{"compound": "rhombohedral CsRbIn₂Br₃F₃", "space_group": "R3m", "method": "PBE+D3(BJ)", "calculated E_gap [eV]": 2.4}
{"compound": "α-Al₂O₃(0001) slab", "space_group": "R-3c", "system": "8.7 Å thick layer", "method": "DFT (PBEsol)", "calculated E_gap [eV]": 4.7, "experiment": "bulk Al2O3 (α (corundum), R-3c): band gap = 9.0 eV (approximate value)"}
{"compound": "rhombohedral CsGeCl₃", "space_group": "R3m", "method": "DFT (PBEsol)", "V/N [Å³ per atom]": 30}
{"compound": "WS₂", "system": "2D form", "method": "Stillinger-Weber (force field)", "largest normal-mode wavenumber at the simulation cell's Brillouin-zone center [cm-1]": 486.1}
{"compound": "SnGe2Si5", "space_group": "Pm", "method": "GFN1-xTB (tight binding)", "bulk modulus K [GPa]": 78}
{"compound": "monoclinic In₅P₃As₂(010) slab", "space_group": "Cm", "system": "8.6 Å thick layer", "method": "DFT (r2SCAN)", "conduction band minimum below the vacuum level [eV]": 4.0}
{"compound": "tetragonal VO", "space_group": "I4/mmm", "system": "Ti_V center, substitution level 1/16", "method": "DFT (PBE)", "remark": "doubtful", "density of states within about 0.4 eV of the Fermi energy [states/eV per atom]": 0.529, "total spin magnetic moment of the cell [μB]": 1.189}
{"compound": "trigonal ScInAlN₃(11-20) slab", "space_group": "P3m1", "system": "7.9 Å thick layer", "method": "PET-OMAD-S (machine-learned potential)", "surface energy σ [J/m2]": 2.2}
{"compound": "monoclinic Ru₃IrO₈", "space_group": "C2/m", "system": "neutral v_Ru center (site 2 of 2), supercell of 24 atoms", "method": "DFT (PBEsol)", "average outward breathing displacement of the defect's nearest neighbours [Å]": 0.187, "maximum atomic displacement in the host lattice [Å]": 0.275}
{"compound": "hexagonal K₃Mo₂O₇I", "space_group": "P6₃/mmc", "system": "Nb_Mo center, substitution level 1/4", "method": "DFT (PBEsol)", "substitutional energy [eV]": 0.0}
{"compound": "orthorhombic NbW₃Se₈", "space_group": "Pmm2", "system": "neutral v_Se center (site 2 of 4), relative to the pure elements, supercell of 24 atoms", "method": "PET-MAD-S 1.6 (machine-learned potential)", "remark": "doubtful: it includes the strain energy of another functional's geometry", "formation enthalpy [eV]": 2.8}
{"compound": "InN", "system": "neutral v_In center, 36-atom simulation cell, N-rich chemical potentials", "method": "DFT (PBE)", "formation enthalpy [eV]": 6.2}
{"compound": "orthorhombic AgCuIn₄", "space_group": "Cmme", "method": "PET-OMat-S (machine-learned potential)", "remark": "doubtful: it relaxed to a cell whose proportions differ from the given one's by over 8%", "V/N [Å³ per atom]": 22}
{"compound": "TiRuTe", "space_group": "F-43m", "system": "(110) surface, 4.3 Å film", "method": "WC", "conduction band minimum below the vacuum level [eV]": 4.0}
{"compound": "VNbS4", "space_group": "Cmmm", "system": "(010) surface, 16.6 Å film", "method": "DFT (PBEsol)", "average nearest-neighbor distance [Å]": 2.303, "vertical distance between the film's topmost and bottommost nuclei [Å]": 16.18, "min. internuclear distance [Å]": 2.171}
{"compound": "tetragonal K₂PdH₄", "space_group": "I4/mmm", "system": "neutral v_Pd center, supercell of 35 atoms", "method": "DFT (PBE)", "remark": "doubtful: the average over energy may be far from the value at the Fermi level itself, and can even change the other way", "density of states within about 0.4 eV of the Fermi energy [states/eV per atom]": 0.196}
{"compound": "Ta2VB6", "space_group": "R-3m", "method": "DFT (r2SCAN)", "bulk modulus K [GPa]": 306}
{"compound": "CdI2-type MgCl₂", "system": "neutral v_Mg center, (0001) biaxial strain ε = +1%, 27-atom cell, Mg-rich limit", "method": "DFT (PBEsol)", "remark": "doubtful: it includes the strain energy of another functional's geometry", "formation enthalpy [eV]": 7.7}
{"compound": "β-Ta₂N", "method": "DFT (PBE)", "density of states within about 0.4 eV of the Fermi energy [states/eV per atom]": 0.371}
{"compound": "orthorhombic W₂MoSi₆", "space_group": "C222", "system": "vanadium incorporated on the Mo sublattice, substitution level 1/4", "method": "DFT (r2SCAN)", "lattice constant a [Å]": 4.583, "unit cell dimension b [Å]": 7.950, "c lattice constant [Å]": 6.558, "average of the 10 shortest interatomic distances from the doping site [Å]": 2.576, "relative change in volume per atom [%]": -0.511}
{"compound": "monoclinic WTeS", "space_group": "C2/m", "method": "PET-MAD-S 1.6+D3(BJ) (machine-learned potential)", "V/N [Å³ per atom]": 22}
{"compound": "rock-salt PbTe(110) slab", "system": "13.9 Å thick layer", "method": "PET-OMat-S (machine-learned potential)", "surface energy σ [J/m2]": 0.2}
{"compound": "rhombohedral FeBr₃", "space_group": "R-3", "system": "2D form, 2 layers thick", "method": "DFT (LDA)", "net spin moment [μB/atom]": 1.2}
{"compound": "orthorhombic Mg₃CdH₆F₂", "space_group": "Amm2", "method": "DFT (PBEsol)", "harmonic mean of the directional hole effective masses [m₀]": 0.874, "alloy formation enthalpy from the Cmmm parent compounds Mg₃CdF₈ and Mg₃CdH₈ [meV atom⁻¹]": -9.741}